crystal & space group & system & method & result \\
\hline
rhombohedral PbSiP$_{2}$ & R3m & at a pressure of 4 GPa & PBE+rVV10L & volume 23.1 Å3/atom \\
IrCo2Si6 & P-3m1 & - & MACE-MPA-0 (machine-learned potential) & C$_{44}$ 51.16 GPa \\
tetragonal In$_{4}$SbBi$_{3}$ & I4mm & - & PBE+D3(BJ) & volume 29.4 Å3/atom \\
trigonal In$_{2}$GaAs$_{2}$Sb & P3m1 & - & WC & N(E) within ~0.2 eV of E$_{F}$ 0.077 states/eV per atom \\
trigonal In$_{2}$SSe$_{2}$ & P-3m1 & (0001) in-plane biaxial strain of +2% & PET-OMat-S+D3(BJ) (machine-learned potential) & volume 24.9 Å3/atom \\
hexagonal LaNiAl & P-62m & at the lattice parameters of LaNiZn & LDA & N(E) within ~0.2 eV of E$_{F}$ 0.833 states/eV per atom \\
trigonal MoVS$_{3}$Te & P3m1 & (0001) in-plane biaxial strain of +2.4% & PBE+D3(BJ) & strain component in the direction normal to (0001) -0.868 % \\
orthorhombic BaCu$_{3}$O$_{4}$ & Cmmm & (001) in-plane biaxial strain of +2% & PBE & calculated electronic band gap 0.00 eV \\